First-principles data

r2SCAN meta-GGA gives grain-boundary S in fcc Cu, S11 (332)[1-10] symmetric tilt boundary (segregation site: most compressed Cu, boundary area per solute atom = 1.20 nm²) (remark: this method missed its lab check) an E_seg vs. substitutional solute in bulk Cu (E_seg < 0: segregation favored) of 0.01 eV.